DFT results

With r2SCAN, we obtain for Br6Cl2Li6Pd in Fm-3m, cubic a largest atomic moment of 1.13 μB, a magnetisation of 0.00 T and a lead of parallel spins over the best other order of -33 meV per magnetic atom.

With r2SCAN, we obtain for Co2Np3Si4 in C2/m, monoclinic a largest atomic moment of 3.67 μB, a magnetisation of 0.00 T, a size of the spin polarisation at Fermi level of 0.0 % and a lead of parallel spins over the best other order of -65 meV per magnetic atom.

Calculations on Co2Y in P6_3/mmc, hexagonal with r2SCAN yield a largest atomic moment of 1.71 μB, a magnetisation of 0.62 T, a size of the spin polarisation at Fermi level of 33 % and a lead of parallel spins over the best other order of 41 meV per magnetic atom. Experiment gives Co2Y (amorphous) a saturation moment per atom of 1.07 μB (approximate, moment per Co atom).

With r²SCAN+U, we obtain for Au2Ni2O8Pd3 in P-1, triclinic (remark: the magnetic order is undecided) a largest atomic moment of 1.74 μB, a magnetisation of 0.11 T and a lead of parallel spins over the best other order of 0.0 meV per magnetic atom.

Calculations on Na2Ni2O4I in Cm with r2SCAN (remark: the magnetic order is undecided) yield a largest atomic moment of 0.80 μB, a magnetisation of 0.00 T and a lead of parallel spins over the best other order of 0.0 meV per magnetic atom.

Calculations on Co2Cs2O5 in C2/m, monoclinic with r²SCAN+U yield a largest atomic moment of 2.83 μB, a magnetisation of 0.00 T and a lead of parallel spins over the best other order of -158.4 meV per magnetic atom.

Calculations on Fe2F7 in Imma with PBE yield a largest atomic moment of 3.84 μB, a magnetisation of 0.08 T and a lead of parallel spins over the best other order of -125 meV per magnetic atom.

Calculations on As2BaFe2Hg in P4mm, tetragonal with r2SCAN yield a largest atomic moment of 2.91 μB, a magnetisation of 0.00 T, a size of the spin polarisation at Fermi level of 0.0 % and a lead of parallel spins over the best other order of -258 meV per magnetic atom.